According to DFT (PBEsol), Sn diffusion along the coincidence interface of Mo(001) with TiN(001) (8:9 heterointerface supercell, azimuthal angle 45°, misfit strain of -0.7% and -0.7% accommodated in TiN) (remark: the same calculation in r2SCAN missed its lab check; an idealized interface) has an E_segr vs the solute in its ground-state site in bulk Mo (<0 = bound) of -1.29 eV. At the RPBE level, F diffusion along the Σ11 (332)[1-10] symmetric tilt grain boundary in bcc Mo (remark: the same calculation in r2SCAN missed its lab check) shows an E_segr vs the solute in its ground-state site in bulk Mo (<0 = bound) of -2.09 eV. At the rev-vdW-DF2 level, C diffusion along the coincidence interface of Mo(110) with two sheets of graphene (matched at 16:22 surface cells, rotated by 6.2°, graphene strained by -0.1% and -2.6%) (remark: the same calculation in r2SCAN missed its lab check; an idealized interface; some host atoms leave their sites in the lowest form) shows an E_segr vs the solute in its ground-state site in bulk Mo (<0 = bound) of -1.75 eV.